Calculated properties

Crystal, Case, Theory, Remark, Result
"hydroxylated α-Al2O3(0001), with 15.3 bridging OH per nm²", "C atom (in CH4Al; bonded to 3 H and Al) of reacted AlMe (turned into CH4Al (with H from the slab, on O)), coverage 0.73 per nm²", HSE06 ΔSCF on r2SCAN+rVV10 geometries, not checked against measurements; other products may be lower, core-level C 1s binding-energy shift (relative to C bonded to 3 H and Al in gaseous AlMe) -1.64 eV
OH-terminated α-cristobalite SiO₂(101) bearing 4.9 single Si–OH groups per square nanometer, "C atom (in C8H19MoN2; bonded to N and 3 C; one of 2 alike) of the adsorbed product of the step O-Mo(NtBu)2(NMe2)* → O-MoH(NtBu)2* + MeN=CH2 (earlier: Mo(NtBu)2(NMe2)2 binds at O-H and loses NMe2 as HNMe2), coverage 0.61 per nm²", HSE06 ΔSCF on r2SCAN+rVV10 geometries, not checked against measurements; the product may have lower forms, core-level C 1s binding-energy shift (relative to C bonded to N and 3 C in gaseous Mo(NtBu)2(NMe2)2) 0.17 eV
Ru(0001) with 1 ML of H in fcc sites, "C atom (bonded to H and 2 C, and to 2 Ru of the surface) of intact adsorbed 3-hexyne, coverage 0.99 per nm²", PBEsol ΔSCF on r2SCAN+rVV10 geometries, "not checked against measurements; at best metastable, as a reacted form is lower; a bond of the surface opens", "core-level C 1s binding-energy shift (relative to C bonded to 2 C in gaseous hexyne, after adding the adsorbate-free surface's work function) -0.59 eV"
amorphous HfO₂ with 6.7 OH groups/nm², "C atom (bonded to 2 H, O and C; one of 4 alike) of intact adsorbed Si(OEt)4, coverage 0.84 per nm²", HSE06 ΔSCF on r2SCAN+rVV10 geometries, "not checked against measurements; one small patch, and a learned potential made the glass; a bond of the surface opens", "core-level C 1s binding-energy shift (relative to C bonded to 2 H, O and C in gaseous Si(OEt)4) -0.83 eV"
chlorine-passivated Si(100)-2×1 surface with a single Cl on every dimer atom, "C atom (in C2H6In; bonded to 3 H and In; one of 2 alike) of reacted InMe3 (split into C2H6ClIn (with Cl from the slab, with no bond to the surface) and CH3 (on Si)), coverage 0.85 per nm²", r2SCAN ΔSCF on r2SCAN+rVV10 geometries, not checked against measurements; other products may be lower, C 1s core-level shift relative to C bonded to 3 H and In in gas-phase InMe3 -0.23 eV; initial-state part of the C 1s shift (relative to C bonded to 3 H and In in gaseous InMe3) 0.87 eV; final-state (screening) part of the C 1s shift (relative to C bonded to 3 H and In in gaseous InMe3) -1.10 eV
half-monolayer (2×1) phase of O in triply coordinated sites on Mo(110), "C atom (in CH3; bonded to 3 H, and to 3 Mo of the surface) of reacted AlMe2Cl (split into CH3AlCl (on Mo and O) and CH3 (on Mo)), coverage 0.89 per nm²", r2SCAN ΔSCF on r2SCAN+rVV10 geometries, not checked against measurements; other products may be lower, "ΔBE(C 1s) vs. C bonded to 3 H and Al in AlMe2Cl(g) (adsorbate-free surface work function added) -1.08 eV; initial-state part of the C 1s shift (relative to C bonded to 3 H and Al in gaseous AlMe2Cl, after adding the adsorbate-free surface's work function) 1.95 eV; final-state (screening) part of the C 1s shift (relative to C bonded to 3 H and Al in gaseous AlMe2Cl, after adding the adsorbate-free surface's work function) -3.03 eV"